DFT results

Task: estimate the HSE (33% exact exchange) defect and phase energies in mass action result for GaAs grown at 720 °C with anion share 0.4, incorporating 5% GaP and 10^16.87 beryllium atoms per cm³.
Answer: chemical-potential supersaturation -1.04 eV

Task: estimate the DFT-r2SCAN result for Ni3As2S2 [P-3m1, no. 164].
Answer: net magnetic moment μ 0.0 μB per atom

Q: What does DFT-r2SCAN give for C: diamond with 1 N, 2 Si and 1 H added, and 4 C removed, in charge state −1, structure b7c036?
A: The E_rel (start = 0) is -0.65 eV.

Q: What does r2SCAN ΔSCF with a full core hole give for the dimerized H2N–Si(NH)–Si–PH2 surface strained by −1.9%?
A: The Si(2p) core-electron binding energy shift at the right atom is 0.34 eV.